1. freestanding rutile-type TiO₂ (P42/mnm) nanosheet with (110) faces and a thickness of 6 cation layers, (2×1) surface supercell, unpassivated, 1 Sr_Ti + 1 V_O per 38 Å², dopants in the central layers: one-shot HSE06 on r2SCAN+rVV10 orbitals and geometries (remark: not checked against measurements; one-shot gaps come out too wide in this compound; the k-mesh can miss a band edge) electron affinity Eea of the termination with the higher vacuum energy 4.69 eV, χ (surface with lower E_vac) 4.16 eV, theoretical energy band gap (counting any surface states) 3.80 eV
2. surface reaction SiH₃N(CH₃)₂* → SiH₂N(CH₃)₂* + H* over MnP-structured RhSi(011), Si-terminated, axes b < a < c, with a preadsorbed F density of 10.1 per nm², supercell area of 1.58 nm²: harmonic transition-state theory on r2SCAN+rVV10//rev-vdW-DF2 (remark: the same calculation in rev-vdW-DF2 missed its lab check on clean surfaces' barriers; the surface itself rearranges; the layer rearranges into a lower form than its reference; it may split as it lands; the layer has a lower arrangement that the search missed; counts from the reactant's rearranged layer; may include a further rebuilding of the surface; may be too fast, as any rise to the separated fragments isn't counted) log10(kf/s⁻¹) at 200 °C 10.8, log10(kf/s⁻¹) at 300 °C 11.1, log10(kf/s⁻¹) at 400 °C 11.3
3. Hf–O bond cleavage of the Hf(OH)₃–OZr(OH)₃ cluster (a doped/mixed HfO₂ model) by OH⁻ in water, 3 more waters included explicitly, 1 mol dm⁻³ etchant, proceeds by hydrolysis: ωB97M-V/SMD//B3LYP-D4 (remark: this method missed its lab check; the change with temperature is unreliable; the metal has fewer neighbors than in many solids, so may react far more easily than its film; the metal may hold too few waters; ωB97M-V's barriers on metals are below measured ones; forms with a further bridge, which can be much lower, were left out) Gibbs free energy barrier at 80 °C (largest rise from the reactants or any preceding minimum) 64.2 kJ/mol, common logarithm of the transition-state theory (TST) rate per bond per second in 1 molar etchant at 80 °C 3.4
4. ordered Ga₀.₅Al₀.₅Sb (P4̄m2, tetragonal), C_Ga, ordered structure, atoms exchanged with the bulk elements: HSE06 hybrid DFT (remark: not checked against measurements) defect formation energy with EF halfway between the VBM and CBM 4.73 eV, equilibrium charge state for a mid-gap Fermi level 1 e, formation energy at the VBM for charge state +1 4.19 eV, formation energy at the VBM for charge state 0 4.83 eV, formation energy at the VBM for charge state -1 5.76 eV
5. NH₂O⁻-induced splitting of Ge(SiH₃)₂(OH)-SiH₃ (SiGe model cluster) at its Ge–Si bond under aqueous conditions, 3 additional explicit H₂O, etchant at 1 mol L⁻¹, associative reaction path: PBE0-D3(BJ)/SMD//B3LYP-D4 (remark: this method missed its lab check; ωB97M-V's barriers for Ge and SiGe are far above those from measured etch rates) Gibbs free energy barrier at 25 °C (largest rise from the reactants or any preceding minimum) 96.4 kJ/mol, common logarithm of the transition-state theory (TST) rate per bond per second in 1 molar etchant at 25 °C -4.1
6. silicon carbide (P6₃mc, hexagonal), lattice C atom given an initial recoil energy, 4H structure, 0 K, supercell of 192 atoms, struck atom 4-fold coordinated by Si on one of the symmetry-distinct sites, initial velocity ≈3° from [0001̄] and 3° from the line to a bonded atom, aimed 0.1 Å wide of the Si atom 1.9 Å down the path: r2SCAN molecular dynamics maximum displacement of the primary knock-on atom after a recoil of 11.9 eV 1.08 Å, maximum displacement of the primary knock-on atom after a recoil of 14.3 eV 1.19 Å, maximum displacement of the primary knock-on atom after a recoil of 17.2 eV 1.29 Å, maximum displacement of the primary knock-on atom after a recoil of 20.6 eV 1.37 Å, maximum displacement of the primary knock-on atom after a recoil of 24.8 eV 1.45 Å, maximum displacement of the primary knock-on atom after a recoil of 29.7 eV 1.52 Å
7. RuCp2 adsorbed on fluorinated wurtzite ZnO(0001), with 5.6 bridging F per nm², coverage 0.92 × 10¹⁴ cm⁻², molecular state: rev-vdW-DF2//r2SCAN+rVV10 (remark: not checked against measurements; the slab has an unscreened polarization field; a bond of the surface opens) Ead (negative values indicate attraction to the surface) -0.99 eV
8. O₃ on Cl/Ir(111) at an Cl precoverage of 7.8 atoms/nm², supercell area of 1.03 nm²: rev-vdW-DF2 (remark: this method missed its lab check on clean surfaces; an adsorbed state may be short-lived; only a state on top of the layer, and a chemisorbed one may have been missed; it may split as it lands; the search may have missed a lower arrangement of the layer) adsorption energy, with more negative values meaning stronger binding -0.24 eV
9. amorphous InGaZnO_x (In/Ga/Zn molar ratio 1/3/6), Ga atom (bonded to 4 O; 3.52 Å from the defect) at interstitial H (charge +1; as a hydroxyl; nearest metals Ga at 2.5 Å, Zn at 2.6 Å, In at 3.0 Å, Zn at 3.0 Å and Zn at 3.1 Å): r2SCAN meta-GGA (remark: such values missed their lab check; a learned potential made the glass) quadrupole interaction constant C_Q of the ⁷¹Ga nucleus -13.7 MHz, asymmetry ηQ of the quadrupole coupling tensor 0.63
10. an α-In2Se3-type monolayer of AlGaS2Se (S-Al-Se-Ga-S from the bottom), the polar form is the one with its fourfold metal below, in a form with sixfold metals and the middle anion off-centre, on its own relaxed lattice: DFT (PBEsol) (remark: not checked against measurements) total energy minus that of the polar structure -223.60 meV per 5-atom cell
11. gallium arsenide, O_As–As_Ga pair, charge 0, spin 1/2, about C3v symmetry, nucleus: As with 3 As at 2.49 Å, part of the defect and with the most spin: PBEsol on HSE06 geometries (remark: this charge is never the stable one; the cell is far too small for this state; the isotropic part lacks core polarization; in a test radical the isotropic part was over 25% off the all-electron value) ⁷⁵As isotropic hyperfine coupling constant a_iso 479 MHz, ⁷⁵As anisotropic hyperfine constant b (A∥ = a + 2b) 13.5 MHz
12. (101̄0)-oriented LaCl₃ surface, ligand transfer Cl* + Sn(acac)2 → acac* + SnCl(acac), which hands acac to a top La atom (originally bonded to 8 Cl), 1.96 nm² supercell: ωB97M-V//r2SCAN+rVV10 (remark: r2SCAN+rVV10 missed its lab check on barriers; a more strongly bound state lies off this path) overall barrier height with desorption, max(Ej − Ei) for state j after state i 0.87 eV
13. amorphous InGaZnO_x (In/Ga/Zn molar ratio 1/1/2), Zn atom (bonded to 5 O; 2.81 Å from the defect) at interstitial H (charge +1; as a hydroxyl; nearest metals Zn at 2.4 Å, Zn at 2.6 Å, Zn at 2.8 Å, Ga at 2.9 Å and In at 3.0 Å): LAK on r2SCAN geometries (remark: such values missed their lab check; a learned potential made the glass; includes a lasting rearrangement of the glass) ⁶⁷Zn quadrupolar coupling constant C_Q 28.3 MHz
14. reaction Al(CH3)* + H* → Al* + CH4* on Al-terminated D023-ZrAl3(110): r2SCAN+rVV10//rev-vdW-DF2 (remark: this method puts whole depositions too far uphill) surface reaction energy ΔE, each adsorbate in its own cell 0.12 eV
15. amorphous InGaZnO_x (In/Ga/Zn molar ratio 5/1/6), In atom (neighbours O at 2.01, 2.05, 2.25 and 2.54 Å; nearest metal In at 3.24 Å; 2.13 Å from the defect) with the most spin in its sphere at an O vacancy (charge +1; the missing O was bonded to 2 In and 2 Zn; nearest metals Zn at 2.1 Å, In at 2.1 Å, Zn at 2.2 Å, In at 2.3 Å and Ga at 3.7 Å): HSE06 on r2SCAN geometries (remark: a learned potential made the glass; the structure isn't a minimum in HSE06; it may ionize in a larger cell; this form is never the stable one in HSE06) spin-up minus spin-down s-electron count in the atomic PAW sphere 0.098 electrons, p component of the local spin magnetization in the PAW sphere 0.057 electrons, on-site d spin population (PAW sphere) 0.011 electrons
16. unsupported (1̄11) nanosheet comprising 6 cationic layers of m-HfO₂ (P21/c), with 2 H2O taken up on each face, doped with 2 N for O and 1 O vacancy per 44 Å² cell, dopants in the outermost cation layer: r2SCAN+rVV10 (remark: not checked against measurements; sensitive to the arrangement of H) doping-induced change in the vacuum level difference (dopant-side surface minus opposite surface) -0.78 eV
17. protonolysis reaction WO(OH)Cl₃(g) + H₂O(g) → WO(OH)₂Cl₂(g) + HCl(g): ωB97X-D3(BJ) R_W–Cl (reacting bond in reactant 1) 2.29 Å, W–Cl Mayer bond order in the first reactant (reacting bond) 1.11, q_Hirshfeld(W) in the first reactant 0.74 e, R_H–O (reacting bond in reactant 2) 0.96 Å, H–O Mayer bond order in the second reactant (reacting bond) 1.00
18. antiparallel BL HfS₂ in the AbC AcB → AbC BaC sliding transition, under +2% biaxial strain, stacking listed bottom to top, anions in uppercase: rev-vdW-DF2 (remark: not checked against measurements; this method probably binds layers somewhat too strongly) interlayer binding energy 17.03 meV/Å^2, E_barrier for interlayer sliding 12.27 meV per unit cell, sliding energy barrier per unit area 1.041 meV/Å^2
19. adsorbed Zn cluster of size n = 5 on Ti(0001), most stable structure located, not reacted with the substrate: r2SCAN+rVV10 (remark: this method missed its lab check; a larger cell may hold a lower, longer shape; the slab's magnetism may be an artefact) energy gain per atom on clustering of isolated adatoms (positive if clustering is favourable) 0.21 eV, binding energy of one atom to the rest of the adsorbed cluster, relative to an isolated adatom (positive if bound) 0.38 eV, energy per metal atom referenced to the bulk phase of the metal -0.23 eV, binding energy per atom relative to free atoms (positive = bound) 1.92 eV, energy cost of dividing into two surface-bound clusters with 3 and 2 atoms 0.37 eV
20. Si(100)-(2×1):Cl with one Cl on each dimer atom, etch step (*Ge)(*Si)(*SiCl)SiCl + Cl(g) → (*Si)(*SiCl)SiCl2 + *Ge• (Cl• breaking the Si-Ge back bond, from the Si side; Ge in place of one of the site's Si neighbours), 1.18 nm² supercell: HSE06-D3(BJ)//r2SCAN+rVV10 (remark: not checked against measurements; other bonds change too; without the halogen atom's spin-orbit coupling) reaction energy relative to the separated reactants -1.46 eV
21. free-standing (100) slab of polar orthorhombic (Pca21) Hf₀.₅Zr₀.₅O₂ with 6 cation layers, c as polar axis, alternating Hf and Zr planes, 1×2 cell, no passivation, 2 Sc for Hf with 1 O vacancy per cell of 51 Å², dopants in the sub-surface cation layer at the face lower in vacuum level before doping: r2SCAN+rVV10 (remark: not checked against measurements; the doped film is only metastable) solution energy of Sc taking up bixbyite Sc₂O₃ and giving off monoclinic HfO₂ 0.511 eV per Sc, Δ(ΔE_vac) on doping (higher minus lower vacuum-level face of the undoped film) 0.21 eV
22. amorphous silicon oxycarbide with 9% C and no H (modelled as Si42C10O64), reaction Si-O + H2S → Si-SH + H-O of one molecule with one Si-O bond, at one 1.68 Å bond picked for a low transition state, with the attacked Si bonded to 3 O and 1 C, and the leaving O to 2 Si at an angle of 125° to the bond: rev-vdW-DF2 on r2SCAN+rVV10 geometries (remark: barely checked against measurements; the glass is a bond-switching model; probably about 0.2 eV too low, to judge by coupled cluster on molecules) transition-state energy relative to the gas-phase molecule and pristine glass 0.44 eV, activation energy Ea from the lowest-energy pre-reaction state at the bond 0.92 eV
23. H interstitial in an amorphous In-Ge mixed oxide (In:Ge = 5:1 by moles of metal), mean of the samples: DD-PBE0 (remark: a learned potential made the glass; the activation energy is too high, to judge by measurements on In-Ga-Zn oxides) percolation barrier for migration, referenced to the deepest site, charge +1 1.20 eV
24. reaction Ru(C6H6)(tmm)* → Ru(tmm)* + C6H6* on Ru(0001) precovered with 10.1 H per nm², 1.59 nm² cell, tmm: trimethylenemethane: rev-vdW-DF2 (remark: this method missed its lab check on clean surfaces' barriers; the search may have missed a lower arrangement of the layer; any barrier to entering the layer is left out; DFT didn't follow the whole path) apparent activation barrier, referenced to the gas-phase reactant -0.44 eV
25. Ni2Si (Pnma), Cr migration by the interstitial mechanism, axes b < a < c: r2SCAN meta-GGA Q_Bader(Cr), lowest-energy state 0.85 e, magnetic moment of Cr in the lowest-energy state 2.90 Bohr magnetons, defect relaxation volume in the ground state 22.2 Å^3, d_min(Cr-Si) in the lowest-energy configuration 2.46 Å, d_min(Cr-Ni) in the lowest-energy configuration 2.59 Å
26. AlN, layered hexagonal, buckling suppressed by constraint, cation-site dopants Zn (16.7%) and Hf (16.7%), epitaxially strained to the (0001) plane of the wurtzite phase at +2% biaxial strain, single Al₃₂Zn₈Hf₈N₄₈ SQS: r2SCAN+rVV10 N effective coordination number 3.8, mean bond length around N 1.924 Å
27. rutile TiO2 (P42/mnm), Mg on Ti's site next to a vacancy of O, charge 0: r2SCAN meta-GGA O Bader charge (mean of 2 atoms, 3.6 Å from defect centre) -1.19 e, QTAIM charge of a single Ti atom 3.7 Å away from the defect centre 2.34 e, QTAIM charge of a single O atom 3.8 Å away from the defect centre -1.17 e, QTAIM charge of a single O atom 4.3 Å away from the defect centre -1.12 e, QTAIM charge of a single O atom 4.8 Å away from the defect centre -1.14 e
28. a single In adatom at a B step (with a triangular microfacet) of Hf(0001): DFT (PBEsol) (remark: the same calculation in r2SCAN+rVV10 missed its lab check on metal adatoms) energy change on adsorbing a free atom at the step's foot (negative if bound) -3.766 eV
29. [Hf(OH)₆]²⁻ + C₆H₆O ⇌ [Hf(C₆H₅O)(OH)₅]²⁻ + H₂O in water, ligand, in any protonation state: phenolate: ωB97M-V/SMD//B3LYP-D4 with 12 explicit outer waters (remark: not checked against measurements, and ωB97M-V/SMD's mean absolute error on binding constants is 2.5 log units; a structure keeps a stray imaginary mode) log K at 25 °C 5.3, standard molar Gibbs energy of reaction at 25 °C -30.4 kJ/mol
30. N-vacancy defect near the interface between Al₂O₃ and Al₀.₂₅Ga₀.₇₅N(0001), interface 1 (Al₂O₃ on Ga-polar Al₀.₂₅Ga₀.₇₅N(0001)), 1.5 Å into the Al₀.₂₅Ga₀.₇₅N: TASK (remark: one site in one model; a metastable level in HSE06; the same calculation in HSE06 missed its lab check) thermodynamic charge-state transition energy (0/-1) from the valence band top of Al₀.₂₅Ga₀.₇₅N 2.98 eV
31. amorphous In-Zn oxide (In:Zn = 1:2), In atom (bonded to 5 O; 3.64 Å from the defect) at interstitial H (charge +1; as a hydroxyl; nearest metals Zn at 2.3 Å, Zn at 2.4 Å, In at 2.5 Å, Zn at 2.5 Å and Zn at 2.6 Å): HSE06 on r2SCAN geometries (remark: such values missed their lab check, which had only other elements; a learned potential made the glass) ¹¹⁵In nuclear quadrupole coupling constant (C_Q) 121 MHz
32. amorphous In-Ga-O with In:Ga = 2:1, O atom (bonded to 4 In; 3.95 Å from the defect) at an O vacancy (charge 0; the missing O was bonded to 2 In and 1 Ga; nearest metals Ga at 1.7 Å, In at 1.9 Å, In at 2.4 Å, In at 3.0 Å and Ga at 3.1 Å): r2SCAN meta-GGA (remark: not checked against measurements; a learned potential made the glass; with the core hole its sign may differ) initial-state O 1s core-level binding energy shift relative to the O average in the defect-free film 0.02 eV, defect-induced initial-state shift in the O 1s binding energy of the same atom -0.17 eV